Calculated properties

learned potential, on a structure that it relaxed and DFT didn't run on tetragonal intermetallic W₅Al₈ [I4/m], (231) surface, slab: large finished: adsorption energy of F by a learned potential, on a structure that it relaxed and DFT didn't = -1.54 eV
learned potential, on a structure that it relaxed and DFT didn't run on NiCo3Sn6Te6 [R-3], (10-11) surface, slab: large finished: adsorption energy of F by a learned potential, on a structure that it relaxed and DFT didn't = -0.69 eV
learned potential, on a structure that it relaxed and DFT didn't run on Bi2Ni2Co6Sn11Te11 [P-1], (001) surface, slab: large finished: adsorption energy of F by a learned potential, on a structure that it relaxed and DFT didn't = -0.47 eV